DFT results

crystal & case & method & remark & shortest bond from adsorbate Pt to surface N [Å] & shortest bond from adsorbate C to surface Si [Å] & largest change in Pt-C bond length on adsorption [Å] & largest change in C-C bond length on adsorption [Å] & largest change in C-H bond length on adsorption [Å] \\
\hline
Pt(MeCp)Me3 adsorbed on bare β-Si3N4(0001) & 0.67 intact molecules per nm² & r2SCAN+rVV10 & partly dissociated, with a bond stretched by over 18%; the surface is metastable, as it has a lower form; at best metastable, as a reacted form is lower in r2SCAN+rVV10 & 2.30 & 1.89 & 0.771 & 0.076 & 0.023 \\